DFT results

[vdW-DF-cx] TaW3SSe7 [P3m1, no. 156], -1% uniaxial strain along [11-20]: electronic density of states near the Fermi level (within about 0.4 eV) = 0.200 states/eV per atom
[HSE06 hybrid DFT] Ni8As2P [C2/m, no. 12]: electronic density of states near the Fermi level (within about 0.4 eV) = 0.293 states/eV per atom
[DFT-LDA] Y6Ir3CoNi2Zn3 [Imm2, no. 44]: electronic density of states near the Fermi level (within about 0.4 eV) = 0.667 states/eV per atom
[HSE12s] URe2 [Cmcm, no. 63], +2% biaxial strain in the (001) plane: electronic density of states near the Fermi level (within about 0.4 eV) = 0.811 states/eV per atom
[r2SCAN meta-GGA] MgCu2O3 [Pmmn], +3% shear strain between [100] and [001]: electronic density of states near the Fermi level (within about 0.4 eV) = 0.351 states/eV per atom, strain-induced change in total energy = 1.805 meV/atom, τ_shear = 1.927 GPa
[PBEsol+SOC] Cr2FePt9 [P4/mmm, no. 123]: electronic density of states near the Fermi level (within about 0.4 eV) = 1.107 states/eV per atom, largest atomic spin magnetic moment = 3.253 μB, largest absolute orbital contribution to an atom's magnetic moment = 0.160 μB
[DFT-LDA] RuIrO4 [Pmn21, no. 31], +2.4% biaxial strain in the (001) plane, other dimensions held: electronic density of states near the Fermi level (within about 0.4 eV) = 0.578 states/eV per atom, strain-induced change in total energy = 26.29 meV/atom, mean biaxial stress (tension positive) = 16.26 GPa
[DFT-LDA] La8Sc2Sb2SeS3 [C2/m], on the lattice of La8Al2Sb2SeS3: electronic density of states near the Fermi level (within about 0.4 eV) = 1.124 states/eV per atom
[r2SCAN meta-GGA] Ti3TaC3 [Cmcm, no. 63], +1.6% biaxial strain in the (010) plane: electronic density of states near the Fermi level (within about 0.4 eV) = 0.362 states/eV per atom, strain-induced change in total energy = 8.807 meV/atom, mean biaxial stress (tension positive) = 7.260 GPa
[HSE06 hybrid DFT] Ti3Cr3CN5 [P3m1, no. 156]: electronic density of states near the Fermi level (within about 0.4 eV) = 0.147 states/eV per atom, near-E_F spin polarization = -13.98 %, largest atomic spin magnetic moment = 2.900 μB
[r2SCAN meta-GGA] ThRhAs [P4/nmm, no. 129]: electronic density of states near the Fermi level (within about 0.4 eV) = 0.973 states/eV per atom, energy difference ΔE with respect to the F-43m ordered configuration = 759.3 meV/atom
[r2SCAN meta-GGA] Nb2MoIr3Co6 [Pmmm, no. 47], -2.4% biaxial strain in the (001) plane: electronic density of states near the Fermi level (within about 0.4 eV) = 0.647 states/eV per atom, near-E_F spin polarization = -30.58 %, largest atomic spin magnetic moment = 1.085 μB
[DFT-LDA] Ta3Nb2CrC6 [P3m1, no. 156], -3% uniaxial strain along [1-100]: electronic density of states near the Fermi level (within about 0.4 eV) = 0.414 states/eV per atom, near-E_F spin polarization = 16.70 %, largest atomic spin magnetic moment = 1.468 μB
[DFT (PBEsol)] HfNb3Co8Cu4 [Pm-3m, no. 221]: electronic density of states near the Fermi level (within about 0.4 eV) = 0.792 states/eV per atom
[r2SCAN meta-GGA] LaY5Sb6 [C2/m, no. 12], +3% shear strain between [100] and [010]: electronic density of states near the Fermi level (within about 0.4 eV) = 0.123 states/eV per atom, strain-induced change in total energy = 3.321 meV/atom, τ_shear = 1.152 GPa
[SCAN] CaFe4Sb12 skutterudite, spins ferromagnetic: electronic density of states near the Fermi level (within about 0.4 eV) = 0.391 states/eV per atom, near-E_F spin polarization = -81.54 %, largest atomic spin magnetic moment = 0.732 μB